Task: estimate the r2SCAN meta-GGA result for a Si<sub>7</sub>C(1 0 0) slab in I-42m (12.9 Å slab).
Answer: surface energy 1.9 J/m2

Q: What does DFT (PBEsol) give for a CaCd<sub>2</sub>(10-10) slab in P6<sub>3</sub>/mmc (10.3 Å slab)?
A: The surface energy is 0.8 J/m2.

Task: estimate the DFT (PBEsol) result for a Mn<sub>3</sub>Fe<sub>2</sub>Co<sub>2</sub>(11-20) slab in R-3m (3.6 Å slab) (remark: doubtful).
Answer: surface energy 3.1 J/m2

Q: What does PET-MAD-S 1.6 (machine-learned potential) give for a Ti<sub>3</sub>Ir<sub>2</sub>CuGaAl<sub>2</sub>(0 1 0) slab in Amm2 (18.6 Å slab)?
A: The surface energy is 2.4 J/m2.

Task: estimate the rev-vdW-DF2 result for an Au<sub>2</sub>CuSn<sub>4</sub>(0 0 1) slab in C2/m (11.7 Å slab) (remark: doubtful: it includes the strain energy of another functional's geometry).
Answer: surface energy 0.6 J/m2

Task: estimate the r2SCAN meta-GGA result for the (100) surface of Th2Pd2In in P4/mbm (15.6 Å film).
Answer: surface energy 1.6 J/m2

Task: estimate the optB88-vdW result for a LaPdNiGe<sub>2</sub>(1 0 0) slab in P4/nmm (6.3 Å slab) (remark: doubtful: it includes the strain energy of another functional's geometry).
Answer: surface energy 1.4 J/m2

Task: estimate the r2SCAN meta-GGA result for a Pb<sub>2</sub>SnS<sub>3</sub>(0 0 1) slab in Immm (12.4 Å slab).
Answer: surface energy 0.3 J/m2

Q: What does MACE-MPA-0 (machine-learned potential) give for an ordered In<sub>0.25</sub>Ga<sub>0.75</sub>N(1 0 0) slab in I-42m (11.6 Å slab)?
A: The surface energy is 2.0 J/m2.

Task: estimate the optB88-vdW result for a CaY<sub>2</sub>As<sub>2</sub>(1 0 0) slab in P4/mbm (11.6 Å slab) (remark: doubtful: it includes the strain energy of another functional's geometry).
Answer: surface energy 1.5 J/m2

Task: estimate the HSE06 hybrid DFT result for a TaNi<sub>4</sub>Ga(0 1 0) slab in C2/m (11.7 Å slab) (remark: doubtful: it includes the strain energy of another functional's geometry).
Answer: surface energy 2.4 J/m2

Q: What does SOGGA give for a PtAg<sub>8</sub>(0 0 1) slab in I4/mmm (8.0 Å slab) (remark: doubtful: it includes the strain energy of another functional's geometry)?
A: The surface energy is 1.3 J/m2.

Task: estimate the r2SCAN meta-GGA result for a Ga<sub>6</sub>P<sub>5</sub>As(10-10) slab in P31m (17.4 Å slab).
Answer: surface energy 0.8 J/m2

Q: What does HSE06 hybrid DFT give for a Mg<sub>3</sub>YCu<sub>3</sub>(0001) slab in P6<sub>3</sub>/m (10.9 Å slab) (remark: doubtful: it includes the strain energy of another functional's geometry)?
A: The surface energy is 1.0 J/m2.

Task: estimate the DFT (PBEsol) result for the (110) surface of Cr2CoGe in F-43m (4.0 Å film) (remark: doubtful).
Answer: surface energy 2.0 J/m2

Q: What does r2SCAN meta-GGA give for a MgAg<sub>2</sub>SiSSe<sub>3</sub>(0 1 0) slab in Cm (4.1 Å slab)?
A: The surface energy is 0.4 J/m2.

Q: What does PET-OMat-S (machine-learned potential) give for a ZrTi<sub>2</sub>Mn(1 1 0) slab in P4/mmm (8.5 Å slab)?
A: The surface energy is 1.6 J/m2.

Q: What does r2SCAN meta-GGA give for an ordered In<sub>0.6</sub>Al<sub>0.4</sub>P<sub>0.2</sub>Sb<sub>0.8</sub>(11-20) slab in R3m (6.6 Å slab)?
A: The surface energy is 0.5 J/m2.

Task: estimate the vdW-DF2 result for a Pd<sub>5</sub>Se<sub>4</sub>(1 0 0) slab in P2<sub>1</sub>/c (12.9 Å slab) (remark: doubtful: it includes the strain energy of another functional's geometry).
Answer: surface energy 0.7 J/m2

Task: estimate the HSE06 hybrid DFT result for a SrIr<sub>2</sub>Si<sub>2</sub>(1 0 0) slab in I4/mmm (4.1 Å slab) (remark: doubtful: it includes the strain energy of another functional's geometry).
Answer: surface energy 1.8 J/m2

Q: What does DFT-LDA give for the (110) surface of MoCr in Pm-3m (6.3 Å film) (remark: doubtful: it includes the strain energy of another functional's geometry)?
A: The surface energy is 3.5 J/m2.

Task: estimate the r2SCAN+D3(BJ) result for a SrAgBi(1 1 0) slab in F-43m (5.0 Å slab).
Answer: surface energy 0.7 J/m2

Task: estimate the HSE06 hybrid DFT result for the (100) surface of Mg2MnSe3 in Imm2 (4.2 Å film) (remark: not the ground state).
Answer: surface energy 0.4 J/m2

Task: estimate the r2SCAN+D4 result for a Ba<sub>2</sub>HgO<sub>2</sub>Br<sub>2</sub>(0 1 0) slab in C2/m (6.4 Å slab) (remark: doubtful: it includes the strain energy of another functional's geometry).
Answer: surface energy 0.6 J/m2

Task: estimate the HISS+SOC result for a Ta<sub>2</sub>Ru(0 0 1) slab in I4/mmm (14.5 Å slab) (remark: doubtful: it includes the strain energy of another functional's geometry).
Answer: surface energy 4.4 J/m2

Task: estimate the HSE12s result for the (11-20) surface of Au3Ag2In in P-6m2 (7.4 Å film) (remark: doubtful: it includes the strain energy of another functional's geometry).
Answer: surface energy 0.7 J/m2

Task: estimate the DFT (PBEsol) result for a SrSnS<sub>2</sub>F(1 0 0) slab in P4/nmm (7.8 Å slab).
Answer: surface energy 0.5 J/m2

Q: What does optB88-vdW give for the (010) surface of LuH2O2Cl in P21/m (6.9 Å film) (remark: doubtful: it includes the strain energy of another functional's geometry)?
A: The surface energy is 0.8 J/m2.

Task: estimate the SevenNet-l3i5 (machine-learned potential) result for the (100) surface of TaNb8 in I4/mmm (9.8 Å film).
Answer: surface energy 2.2 J/m2

Task: estimate the DFT (PBEsol) result for the (110) surface of HfTiCu in I4mm (8.6 Å film).
Answer: surface energy 2.2 J/m2

Q: What does BLYP give for a HfPdCu(1 1 0) slab in I4mm (11.9 Å slab) (remark: doubtful: it includes the strain energy of another functional's geometry)?
A: The surface energy is 1.3 J/m2.

Task: estimate the DFT (PBEsol) result for the (101) surface of SmCo2Si2 in I4/mmm (10.8 Å film).
Answer: surface energy 2.1 J/m2